DFT results

formula & symmetry & case & theory & remark & ionization potential [eV] \\
\hline
RbGd2CuS4 & Cmcm & (100) surface, ending in RbGd2CuS4 over RbGd2CuS4, from the bulk band edges & HSE06 & - & 4.93 \\
(001) TiNbSbO6 surface & No. 2 & terminated by a half-occupied layer of Sb over 2 O, from the bulk band edges & r2SCAN & - & 6.01 \\
(010) ordered Hg0.5Zn0.5Te surface & No. 26 & terminated by Te over Zn, from the bulk band edges & r2SCAN+rVV10 & - & 5.17 \\
(31-1) Ca2Mn3O8 surface & No. 12 & terminated by 2 O over Mn, from the bulk band edges & HSE06 & - & 7.33 \\
(001) C22H18CuN10O14S4 surface & No. 2 & terminated by O (out of OH) over H, N, O (out of ON), O, a half-occupied layer of C, C, N (out of NH), a half-occupied layer of C, O, CO, ONH, CO (out of COH) and C, from the bulk band edges & r2SCAN+rVV10 & - & 6.91 \\
(10-14) NaInS2 surface & No. 166 & terminated by S over NaIn, from the bulk band edges & HSE06 & - & 6.03 \\
(01-15) eitelite Na2Mg(CO3)2 surface & - & terminated by O over O and O, from the bulk band edges & HSE06 & - & 7.35 \\
cubic antiperovskite Ca3GeO & Pm-3m & (110) surface, ending in half a plane of Ca over CaGeO, from the bulk band edges & HSE06 & The ionisation energy lies outside the usual range, so it may be wrong & 1.67 \\
alpha-Y2Si2O7 & P-1 & (001) surface, ending in O over O, O and Si, from the bulk band edges & r2SCAN & - & 7.25 \\
(001) RbGd2CuSe4 surface & No. 63 & terminated by Se over Gd, from the bulk band edges & HSE06 & - & 5.50 \\
(103) BaSr2O3 surface & No. 71 & terminated by BaSr2O3 over BaSr2O3, from the bulk band edges & HSE06 & - & 4.04 \\
(110) Sr3CoRuO6 surface & No. 15 & terminated by O over Sr and Co, from the bulk band edges & r2SCAN+U & - & 3.41 \\
Cs2WS4 (cesium tetrathiotungstate) & No. 62 & (001) face, terminated by Cs over 2 S, from the bulk band edges & HSE06 & - & 5.54 \\
Mg3V2O8 & Cmce & (130) surface, ending in O (out of MgO2) over MgO (out of MgVO), half a plane of O, V (out of MgVO), O, MgO (out of MgO2) and O, from the bulk band edges & HSE06 & - & 9.46 \\
(010) olivine-type Mg2SnSe4 surface & - & terminated by a half-occupied layer of MgSe2 over MgSnSe2, from the bulk band edges & r2SCAN+rVV10 & - & 5.83 \\
ZnWO4 (zinc tungstate) & No. 14 & (11-1) face, terminated by 2 O over O, from the bulk band edges & r2SCAN & - & 6.88 \\
(100) orthorhombic tin tungstate surface & - & terminated by 2 O over 2 O and W, from the bulk band edges & r2SCAN & - & 5.93 \\
KO3 (potassium ozonide) & No. 140 & (101) face, terminated by O over O and K2O2, from the bulk band edges & HSE06 & - & 6.56 \\
CaY2O4 & Pnma & (001) surface, ending in O over O and Ca, from the bulk band edges & HSE06 & - & 6.78 \\
SbO(PO4) & No. 15 & (11-1) face, terminated by a half-occupied layer of Sb over O, from the bulk band edges & HSE06 & - & 8.59 \\
(011) RuP2O7 surface & No. 2 & terminated by a half-occupied layer of O over P, a half-occupied layer of O and 2 O, from the bulk band edges & HSE06 & - & 9.50 \\
Bi2WO6 (bismuth tungstate) & No. 12 & (20-1) face, terminated by O over O and Bi, from the bulk band edges & r2SCAN & - & 6.94 \\
Ca3MgTe4 & P4/mmm & (111) surface, ending in CaTe over MgTe, from the bulk band edges & HSE06 & - & 4.81 \\
(010) C18H28Cl4N4O10S2Zn surface & No. 2 & terminated by 2 H (out of 3 H) over H (out of 3 H) and H, from the bulk band edges & HSE06 & - & 6.47 \\